formula & symmetry & method & result \\
\hline
ordered Zn2In0.5Ga0.5 & F-43m, cubic & DFT (r2SCAN) & nearest neighbours (Zn–Zn) 2.62 Å; nearest neighbours (Zn–Ga) 3.08 Å; nearest neighbours (Zn–In) 3.08 Å \\
B1 Cu1 Ti1 & Cmcm, orthorhombic & DFT (r2SCAN) & nearest neighbours (B–B) 1.75 Å; nearest neighbours (Cu–B) 2.26 Å; nearest neighbours (Ti–B) 2.33 Å \\
C15H13BrN2 & P-1 & r²SCAN+rVV10 & nearest neighbours (C–H) 1.08 Å; nearest neighbours (C–N) 1.32 Å; nearest neighbours (C–C) 1.39 Å; nearest neighbours (C–Br) 1.91 Å \\
Rh1 Zn2 Zr3 & P4/mmm, tetragonal & DFT (r2SCAN) & nearest neighbours (Zr–Rh) 2.84 Å; nearest neighbours (Zr–Zn) 2.88 Å \\
O3 Rb3 Se1 V1 & R3c, rhombohedral & r²SCAN+rVV10 & nearest neighbours (V–O) 1.69 Å; nearest neighbours (V–Se) 2.39 Å; nearest neighbours (Rb–O) 2.85 Å \\
Cr1 Nb2 Ru1 & Fm-3m, cubic & DFT (r2SCAN) & nearest neighbours (Nb–Cr) 2.71 Å; nearest neighbours (Nb–Ru) 2.71 Å \\
In1 La1 Sc1 & P4/nmm, tetragonal & DFT (r2SCAN) & nearest neighbours (Sc–In) 3.02 Å; nearest neighbours (La–In) 3.36 Å \\
Pd1 Pt1 Rh1 Sb1 & P4/nmm, tetragonal & DFT (r2SCAN) & nearest neighbours (Rh–Sb) 2.70 Å; nearest neighbours (Pd–Pt) 2.77 Å \\